1. reaction MoHCp(CO)3* → MoH(cyclo[CCHCHCHCH])(CO)3* + H* on Mo(110) precovered with 9.1 CO per nm², 1.75 nm² cell: harmonic transition-state theory on rev-vdW-DF2 (remark: this method missed its lab check on clean surfaces' barriers; the barrier may be too high, as the path starts above the reactants' lowest state; a lower path, on which other bonds change too, may exist; any barrier to entering the layer is left out; may be too fast, as any rise to the separated fragments isn't counted) log10(reaction probability per collision from the gas) at 300 °C, site blocking by the layer ignored 0.0
2. reaction Ir(CH2CHCHCH2)(Cp)* → Ir(Cp)* + CH2CHCHCH2* on Ir(111) precovered with 7.4 O per nm², 1.61 nm² cell: harmonic transition-state theory on RPBE//rev-vdW-DF2 (remark: DFT didn't follow the whole path; may be too fast, as any rise to the separated fragments isn't counted) log10(reaction probability per collision from the gas) at 300 °C, site blocking by the layer ignored -17.6
3. elementary step Ru(acac)3* → Ru(CH<sub>3</sub>C(O)CHC(CH<sub>2</sub>)O)(acac)2* + H* on Ru(10-15) with 5.9 NH nm⁻² preadsorbed, 1.69 nm² cell, acac: acetylacetonate: harmonic transition-state theory on RPBE//rev-vdW-DF2 (remark: the layer rearranges into a higher form than its reference, and a lower one may exist; the search may have missed a lower arrangement of the layer; may be too fast, as any rise to the separated fragments isn't counted) log10(reaction probability per collision from the gas) at 300 °C, site blocking by the layer ignored -37.1
4. surface reaction N2H4(ads) → 2 NH2(ads) on Rh(111) with 1.3 preadsorbed Cp ligands per nm², 1.57 nm² of surface per periodic cell: harmonic transition-state theory on r2SCAN+rVV10//rev-vdW-DF2 (remark: the same calculation in rev-vdW-DF2 missed its lab check on clean surfaces' barriers; any barrier to entering the layer is left out; the slab's lower magnetic state isn't used) log10(reaction probability per collision from the gas) at 300 °C, site blocking by the layer ignored 0.0